- ScGaAl2O6 (Cm): AFQMC on the volume (with the RPA's size correction) bulk modulus by AFQMC 168 GPa, volume by AFQMC 10.57 Å³ per atom, correction by AFQMC to the volume 0.4 %